Simulation summary

SrYPt2Ga2 (P-3m1); r²SCAN+SOC; density of states within about 0.2 eV of the Fermi level: 0.474 states/eV per atom
WVGe2Si2 (No. 8); DFT-PBEsol; density of states within about 0.2 eV of the Fermi level: 0.351 states/eV per atom; shear modulus (Hill average): 150.8 GPa; Young's modulus (Hill average): 356.4 GPa; Drude plasma energy (mean over directions): 3.631 eV; resistivity times mean free path, ρλ (mean over directions): 17.17 10⁻¹⁶ Ω m²; Poisson's ratio (Hill average): 0.182